Computed values

At the DFT (r2SCAN) level, an O atom (bonded to 2 In and 2 Zn; 2.72 Å from the defect) at an O vacancy holding one H (charge -1; as H on metal; the missing O was bonded to 4 In; nearest metals In at 2.0 Å, In at 2.2 Å, In at 2.3 Å, In at 2.6 Å and Zn at 3.5 Å) in amorphous In-Zn oxide (In:Zn = 2:1) (remark: such values missed their lab check; a learned potential made the glass; it may ionize in a larger cell; metals trap two of the electrons, and in HSE06 such forms are almost never as stable as charge +1) shows a nuclear quadrupole coupling constant C_Q of ¹⁷O of 3.90 MHz and an electric-field-gradient (EFG) asymmetry η of 0.28.
At the ωB97M-V/C-PCM//B3LYP-D4 level, the hydrolytic cleavage in water of the silicon–bromine bond on a halogen-etched silicon surface modeled as a Si(SiH3)3–Br cluster (extra explicit H2O: 6, medium: pure water, mechanism: associative) (remark: this method missed its lab check; no saddle was found, so a constrained structure stands in for it) shows a ΔG of TS1 for Si-O bond formation at 25 °C with respect to the separate reactants of 29.5 kJ/mol.
At the optB88-vdW//rev-vdW-DF2 level, CH3OH* → CH3O* + H* on Mo(321) already carrying 9.0 × 10¹⁴ CO/cm² (lateral cell area: 1.11 nm²) (remark: the same calculation in rev-vdW-DF2 missed its lab check on clean surfaces' barriers; the layer has a lower arrangement that the search missed; the layer rearranges into a higher form than its reference, and a lower one may exist; the search may have missed a lower arrangement of the layer; any barrier to entering the layer is left out) shows an apparent activation energy relative to the gas-phase reactant of -0.41 eV.
At the RPBE level, boron monoarsenide (#216) (sheared along [11-2] on (111) with all other stress components relaxed to a constant 2 GPa hydrostatic tension, stress and strain in excess of their hydrostatic values) shows a shear stress based on instantaneous area at a shear strain γ of 21% of 15.4 GPa, a shear stress based on instantaneous area at a shear strain γ of 24.5% of 16.4 GPa, a shear stress based on instantaneous area at a shear strain γ of 28% of 17.2 GPa, a shear stress based on instantaneous area at a shear strain γ of 31.5% of 17.6 GPa, a shear stress based on instantaneous area at a shear strain γ of 35% of 17.9 GPa and a shear stress based on instantaneous area at a shear strain γ of 38.5% of 17.9 GPa.
At the HSE06-D3(BJ)//r²SCAN+rVV10 level, the reaction O-H* + O-Zn(OH)* → (O)2Zn* + H2O (condensation; following O-H* + ZnMe2 → O-ZnMe* + CH4 and then O-ZnMe* + H2O → O-Zn(OH)* + CH4; the grafted Zn is bonded to one O and one OH of the surface) on hydroxylated ZnO (wurtzite) (0001), 5.6 bridging OH/nm^2 (lateral cell area of 1.08 nm²) (remark: not checked against measurements; may be largely strain; the polar slab has an unscreened field) shows a reaction energy with products at infinite separation of 2.02 eV, a pre-desorption reaction energy (to adsorbed products) of 1.21 eV and a desorption energy of the gaseous product of 0.82 eV.
According to ωB97M-V/SMD//B3LYP-D4, the first transition state in the aqueous oxidation of the Si-H bond of SiH(SiH3)F-H (a cluster model of silicon) by peracetic acid (3 further explicit waters, etchant at 1 mol/L, multistep oxidation; at this point: Si-O forms and H transfer) has a Si(central)–H(leaving) Wiberg index of 0.91, a partial charge on the central Si from IAO population analysis of 0.91 e, an IAO-derived partial atomic charge on the H being displaced of -0.18 e and a Wiberg bond index of the forming Si–O bond of 0.32.
At the DFT (r2SCAN) level, an O atom (bonded to 2 Ga and 1 Zn; 2.88 Å from the defect) at an O vacancy holding one H (charge +1; as H on metal; the missing O was bonded to 2 Ga and 1 Zn; nearest metals Zn at 1.9 Å, Ga at 2.0 Å, Ga at 3.1 Å, Zn at 3.3 Å and Zn at 3.5 Å) in amorphous Ga-Zn oxide (Ga:Zn = 1:1) (remark: such values missed their lab check; a learned potential made the glass; the sign means little, as η is near 1) shows a nuclear quadrupole coupling constant C_Q of ¹⁷O of -3.26 MHz and an electric-field-gradient (EFG) asymmetry η of 0.98.
According to DFT (r2SCAN), the 12 O atoms (those within 4 Å of the defect) at an O vacancy (charge +2; the missing O was bonded to 2 In and 2 Ga; nearest metals In at 2.1 Å, Ga at 2.2 Å, In at 2.2 Å, Ga at 2.5 Å and Ga at 3.7 Å) in amorphous In-Ga oxide (In:Ga = 2:1) (remark: not checked against measurements; a learned potential made the glass; without the cell's charged background, about 0.2 eV higher per unit of positive charge) has an average defect-induced change in the initial-state O 1s binding energy of the same atoms of 0.35 eV.
According to optB88-vdW//rev-vdW-DF2, the dissociation of adsorbed CH2C(O)CHC(CH2)O into adsorbed CH2C(O)CHC(CH)O and H on Ir(100) (remark: not checked against measurements) has a reaction energy E_rxn, non-interacting separate adsorbates of 0.02 eV.
According to RPBE//r²SCAN+rVV10, the removal of one surface atom as AuF(g) on Au(111) + 10.3 F/nm² (adsorbed on the bare surface) (A = 0.87 nm² per surface cell) (remark: not checked against measurements; a rebuilt layer, which a real surface needn't reach; an upper bound) has a lowest-energy removal cost among the sites examined, any ligands taken off the surface of 1.74 eV.
At the CCSD(T)//ωB97X-D3(BJ) level, the gas-phase dissociative ionization e⁻ + PMe2(SiMe3) → PMe2 + SiMe3⁺ + 2 e⁻ (remark: not checked against measurements) shows a 0 K thermochemical threshold energy of 9.35 eV.
According to LAK on r²SCAN geometries, an O atom (bonded to 1 In and 2 Ga; 3.34 Å from the defect) at an O vacancy (charge +2; the missing O was bonded to 1 In and 2 Ga; nearest metals Ga at 1.7 Å, Ga at 2.0 Å, In at 2.5 Å, Ga at 3.0 Å and Ga at 3.0 Å) in a-In-Ga-O (cation ratio In:Ga = 1:2) (remark: such values missed their lab check; a learned potential made the glass) has a nuclear quadrupole coupling constant C_Q of ¹⁷O of 5.81 MHz.
At the HSE06 on r²SCAN geometries level, a Zn atom (neighbours O at 1.90, 1.93 and 1.94 Å; H at 1.62 Å; nearest metal Zn at 3.05 Å; 1.62 Å from the defect) at an O vacancy holding two H (charge 0; as two H on metals; the missing O was bonded to 2 In, 1 Ga and 1 Zn; nearest metals Zn at 2.1 Å, In at 2.2 Å, Ga at 2.3 Å, In at 2.4 Å and In at 3.3 Å) in non-crystalline In–Ga–Zn oxide with [In]:[Ga]:[Zn] = 1:2:1 (remark: such values missed their lab check; a learned potential made the glass) shows a ⁶⁷Zn quadrupole coupling C_Q (eQV_zz/h) of 13.8 MHz and an electric-field-gradient (EFG) asymmetry η of 0.49.
According to r²SCAN on HSE06 geometries, N_O–Al_Ge in rutile germanium(IV) oxide (#136) (charge +1, spin 1/2, about C1 symmetry, nucleus: Ge with 5 O at 1.84 to 1.92 Å and 1 N at 1.94 Å, 1.94 Å from the atom with the most spin) (remark: this charge is never the stable one) has a Voronoi spin population of the atom of -0.006 electrons.
According to HSE06 at r²SCAN's lattice, Si_Al–S_N in wurtzite aluminium nitride (charge state 0, C1 symmetry, close to Cs) has a mean Si–N distance (defect Si to 3 N neighbours) of 1.812 Å.
At the r²SCAN ΔSCF on r²SCAN+rVV10 geometries level, a C atom (in C2H3O2; bonded to 3 H and C) of the adsorbed product of the step OH* + AcOH → OAc* + H2O on hydroxylated bixbyite In2O3(111), with 3.4 bridging OH per nm² (coverage 0.56 per nm²) (remark: the product may have lower forms) shows an E_B(C 1s) (adsorbate-free surface E_vac = 0, calibrated to one experimental line) of 289.86 eV.
According to PBEsol on rescaled r²SCAN geometries, one oxygen atom introduced into the amorphous Pd80Si20 structure (averaged over cells, excluding ZPE) (remark: not checked against measurements; for H in metallic glasses such barriers are mostly above the measured ones; a learned potential made the glass) has a permeability activation energy E_Φ per atom referenced to ³O2(g) of 0.56 eV and an activation barrier for diffusion of 1.23 eV.
At the rev-vdW-DF2 level, an ordered monolayer of the carboxylic acid C12H24O2 (R-COOH → RCOO* + H*, R = undecyl, H* on a surface anion) on unmodified GaN (10-10) surface (3.04 molecules/nm², 1 per cell) (remark: not checked against measurements) shows a per-molecule reaction energy ΔE_r (from the uncoated surface and gaseous reactant, ΔE_r < 0 favorable) of -4.20 eV and an area-normalized reaction energy with respect to the uncoated substrate and the vapor (negative values favorable) of -12.8 eV/nm².
According to rev-vdW-DF2, the reaction SiH2I2* → SiH2I* + I* on Si-terminated MnP-type RhSi(011) (axes b < a < c) precovered with 4.4 CH2CHCH2 per nm² (1.58 nm² cell) (remark: not checked against measurements; the layer rearranges into a higher form than its reference, and a lower one may exist) has a reaction energy E_rxn, non-interacting separate adsorbates of -0.38 eV.
According to PBEsol on HSE06 geometries, C on N's site next to Mg on B's site in BN (F-43m) (charge +1, spin 1/2, about C1 symmetry, nucleus: B with 4 N at 1.52 to 1.58 Å, 1.52 Å from the atom with the most spin) (remark: probably depends on the cell's size) has a ¹¹B Fermi contact term A_iso of -7.45 MHz, an axial part b of the boron-11 hyperfine tensor (where A∥ = a + 2b) of 0.69 MHz, a nuclear quadrupole coupling constant of ¹¹B of 0.34 MHz and a Voronoi spin population of the atom of 0.000 electrons.
According to r²SCAN+rVV10, (B, Lu) co-doped layered hexagonal AlN with 4.17% B and 4.17% Lu on the cation sites, layers held flat (zero stress, one Al44B2Lu2N48 special quasirandom structure (SQS)) (remark: the same calculation in HSE06 missed its lab check) has a theoretical energy band gap (counting any defect levels) of 3.38 eV.
At the r²SCAN+rVV10 level, a freestanding (100)-oriented Hf0.5Zr0.5O2 thin film 6 cation layers thick, cut from the ferroelectric orthorhombic Pca2_1 phase (c the polar axis, planes alternately Hf and Zr, 1×2 in-plane supercell, bare, 2 Hf replaced by Nd and 1 missing O per 51 Å² cell, dopants in the middle layers) (remark: not checked against measurements; the doped film is only metastable; the k-mesh can miss a band edge; 4f levels left out) shows an ionization potential, face with the higher vacuum level before doping of 7.30 eV, an ionization energy of the face with the lower pre-doping vacuum level of 7.64 eV, an EA of the face with the higher vacuum level before doping of 3.55 eV, an EA of the face with the lower vacuum level before doping of 3.89 eV and a theoretical energy band gap (counting any surface states) of 3.75 eV.
At the RPBE//rev-vdW-DF2 level, the reaction Al(N(CH3)2)(acac)* → Al(acac)* + N(CH3)2* on Al-terminated NiAl(100) (acac: acetylacetonate) shows an energy barrier for the surface reaction from the adsorbed initial state of 1.13 eV.
According to ωB97X-D3(BJ), the transition state of the gas-phase protolysis Pt(CH3)CpI2 + HI → PtCpI3 + CH4 (reaction path with 2S+1 = 1) has a forming H–C bond length of 1.31 Å and a Mayer bond order of the forming H-C bond of 0.45.